First-principles data

rev-vdW-DF2 run on bare (111)-oriented iridium surface, ordered monolayer of the phosphonic acid C11H23O3P (R-PO(OH)2 → RPO3H* + ½ H2, R = undec-10-enyl), 5.24 molecules per nm², 1 per cell (remark: this kind of calculation missed its lab check; such tilts were far too large) finished: tail tilt angle θ from the surface normal = 19 degrees
r2SCAN run on cubic TiC [Fm3̄m, #225], cleavage fracture on (210) planes, cut between atomic planes 0.97 Å apart, with Ti and C outermost on both sides finished: rigid decohesion energy at an opening of 1.05 Å = 3.781 J m-2, rigid decohesion energy at an opening of 1.4 Å = 4.804 J m-2, rigid decohesion energy at an opening of 1.9 Å = 5.735 J m-2, rigid decohesion energy at an opening of 2.6 Å = 6.361 J m-2, rigid decohesion energy at an opening of 3.6 Å = 6.655 J m-2, rigid separation energy in the large-separation limit = 6.749 J m-2
PBEsol run on α-cristobalite SiO2(101) with 4.9 single silanols per nm², band of the skeletal bend at CH bonded to two C (mixed with the C-C stretch of CH bonded to two C; skeletal bend at C bonded to two C and Si; the higher in wavenumber of 2 such; one mode per cell) at the reacting site after the step O-H* + SiPh(OMe)3 → O-SiPh(OMe)2* + MeOH, 1.6 nm² cell (remark: not checked against measurements; another conformer than in r2SCAN+rVV10; the product may have lower forms) finished: infrared band strength per cell for out-of-plane polarisation = 0.1 km/mol
r2SCAN on HSE06 geometries run on monoclinic Ga₂O₃, Br_{O} center, charge +2, spin 1/2, on the O site with 3 Ga at a mean 1.91 Å, about C1 symmetry, nucleus: O with 3 Ga at 1.85 to 1.92 Å, 2.82 Å from the atom with the most spin (remark: this charge is never the stable one; in a test radical the isotropic part was over 25% off the all-electron value) finished: a_iso(¹⁷O) = -7.67 MHz, anisotropic ¹⁷O hyperfine coupling constant b (A∥ = a + 2b) = -6.39 MHz
HSE06 ΔSCF on r2SCAN+rVV10 geometries run on hydroxylated (1̄11) face of monoclinic-phase ZrO₂ bearing 4.5 bridging OH groups per square nanometer, C atom (bonded to 3 H and N; C-N 1.45 Å) of intact adsorbed Zr(NMe2)4, coverage 0.75 per nm² (remark: not checked against measurements; a bond of the surface opens) finished: carbon 1s core-level binding-energy shift relative to gas-phase TDMAZ C bonded to 3 H and N, averaged over 8 atoms = -0.36 eV
r2SCAN run on w-AlN, Be_{Al}-V_{N} pair, net spin 1 μB at charge +1 and 0 μB at charge 0 finished: offset ΔQ of the potential energy curve minima for charge states +1 and 0 = 2.23 amu^½ Å, maximum atomic displacement between charge states +1 and 0 = 0.31 Å
rev-vdW-DF2 run on hydroxylated rutile SnO2(110), with 4.7 terminal OH and 4.7 bridging OH per nm², ordered monolayer of the silanetriol C12H28O3Si (O-H* + R-Si(OH)3 → O-Si(OH)2R* + H2O, R = dodecyl), 4.66 molecules per nm², 2 per cell (remark: not checked against measurements; sensitive to the slab's thickness; the silanes aren't cross-linked; includes a rearrangement of the surface) finished: reaction energy per molecule relative to the uncoated surface and gas-phase molecules (negative = favorable) = -1.13 eV, ΔE_rxn per unit area (vs uncoated surface + gas, negative if exothermic) = -5.3 eV/nm²
ωB97X-D3(BJ) run on gas-phase abstraction reaction of Al(CH₃)₂Cl with GeH₃ to give Al(CH₃)₂ and GeH₃Cl finished: r(Al–Cl) of the reacting bond in the first reactant = 2.11 Å, Mayer bond order of the reacting Al-Cl bond in the first reactant = 1.14, Al Hirshfeld charge (first reactant) = 0.58 e
harmonic transition-state theory on rev-vdW-DF2 run on RuOF₄(a) → RuOF₃(a) + F(a) on the Ru(0001) surface with a preadsorbed zinc density of 15.7 atoms/nm², 1.02 nm² cell (remark: this method missed its lab check on clean surfaces' barriers; the barrier may be far too high, as the path may not begin at the reactant's lowest pose; may be too fast, as any rise to the separated fragments isn't counted) finished: base-10 logarithm of the reactive sticking coefficient at 300 °C = 0.0
LAK on r2SCAN geometries run on amorphous In-Ga oxide (In:Ga = 2:1), O atom (bonded to 3 In and 1 Ga at 1.90 to 2.26 Å), defect-free, quenched sample 6 (remark: such values missed their lab check; a learned potential made the glass) finished: ¹⁷O quadrupole coupling C_Q (eQV_zz/h) = 1.84 MHz
r2SCAN with HSE06 band edges run on InAl3As4 [P-43m], interstitial Cr, an ordered alloy (remark: a lower state may be missing; a further charge may be stable) finished: lower end of the stable charge-state range = 0.00 e
HSE06 run on alpha-Al₂O₃ [R3̄c, #167], Ca_{Al}-V_{O} pair, charge +2, spin 1/2, about C1 symmetry, nucleus: Al with 6 O at 1.85 to 1.95 Å, 1.94 Å from the atom with the most spin (remark: the isotropic part lacks core polarization) finished: ²⁷Al Fermi contact coupling A_iso = -16.2 MHz, axial part b of the aluminum-27 hyperfine interaction (A∥ = A_iso + 2b) = 1.06 MHz
RPBE run on Ir solute at the Σ9(221)[11̄0] STGB in bcc Mo, one solute atom per 0.89 nm² (remark: only its sign in r2SCAN was checked against measurements) finished: Rice-Wang change in work of separation per solute atom, solute at its most stable site on either fracture surface (negative if embrittling) = 0.52 eV
RPBE run on Zr at the coincidence interface of Cu(111) with Al-terminated α-Al2O3(0001), one solute atom per 0.72 nm², matched at 13:4 surface cells, rotated by 13.9°, Al2O3 strained by -4.2% and -4.2% (remark: not checked against measurements; an idealized interface, with no sites tried inside the Al2O3; the cell's two interfaces act on each other across the thin layer) finished: segregation energy at the most stable site, relative to a substitutional site in bulk Cu (negative = favorable segregation) = -2.02 eV
HSE06 ΔSCF on r2SCAN+rVV10 geometries run on ZnO(0001) (wurtzite, hydroxylated, 5.6 bridging OH/nm²), Cl atom (bonded to Zn of the surface) of the adsorbed product of the step O-SnCl3* + H2O → O-SnCl2(OH)* + HCl (earlier: SnCl4 binds at O-H and loses Cl as HCl), coverage 0.92 per nm² (remark: not checked against measurements; the slab has an unscreened polarization field; the product may have lower forms) finished: Cl 2p3/2 core-electron binding energy shift (ΔCEBE) relative to Cl bound to Sn in an isolated SnCl₄ molecule = -4.86 eV
optB88-vdW//rev-vdW-DF2 run on the reaction Si3H8* → SiH3SiHSiH3* + H* on Si-terminated PtSi(011) (axes b < a < c) precovered with 15.8 Si per nm², 1.58 nm² cell (remark: the same calculation in rev-vdW-DF2 missed its lab check on clean surfaces' barriers; the surface itself rearranges; the layer rearranges into a lower form than its reference; an adsorbed state may be short-lived; the search may have missed a lower arrangement of the layer) finished: reverse Ea relative to isolated adsorbed products = 2.22 eV